At the r2SCAN level, orthorhombic Fe2Ti4Si5 [Ibam] shows a main component Vzz of the EFG tensor at Fe of 4.34 ×10²¹ V/m² and a η of the EFG at Fe of 0.64.